The (101) surface of TbZrSb (I4/mmm) (ending in half a plane of Tb over Sb) was studied in r2SCAN+rVV10, where its vacuum work function equals 3.50 eV.
Zr2Pd3Cu (110) (P4mm) (Zr2Pd3Cu termination above Zr2Pd3Cu) was studied in r²SCAN, where its vacuum work function equals 4.12 eV.